Calculated properties

A Ta dopant on a Hf site (6-fold site) in Ti2Ni-type Hf2Rh (1 in 16) was studied in vdW-DF-cx (remark: doubtful: it includes the strain energy of another functional's geometry), where its substitution energy equals 0.60 eV.
Within DFT-r2SCAN, a Zn dopant on an Al site in orthorhombic In3AlAsSb3 in #38 (1 in 4) is found to have a substitution energy of 0.70 eV.
O substituting for N (site 2 of 2) in Nb2CN in P-6m2 (1 in 12) was studied in DFT-PBEsol, where its substitution energy equals -1.42 eV.
A Hg dopant on an In site in rhombohedral InSbSnS in #160 (1 in 8) was studied in vdW-DF3-opt1 (remark: doubtful: it includes the strain energy of another functional's geometry), where its substitution energy equals 0.83 eV.
Within rVV10, a Pb dopant on a Sb site in orthorhombic SbAsS3 in #62 (1 in 8) is found to have a substitution energy of 0.09 eV.
A Fe dopant on a Si site in tetragonal BeAg2SiTe4 in #82 (1 in 4) was studied in r2SCAN+rVV10, where its substitution energy equals 0.78 eV.
A Sb dopant on a Te site in tetragonal Cd3HgTe4 in #121 (1 in 16) was studied in r2SCAN+rVV10 (remark: doubtful: it includes the strain energy of another functional's geometry), where its substitution energy equals 1.50 eV.
An Al dopant on a Ni site in rhombohedral BaNi2As2O8 in #148 (1 in 8) was studied in r2SCAN+rVV10 (remark: doubtful: it includes the strain energy of another functional's geometry), where its substitution energy equals -2.94 eV.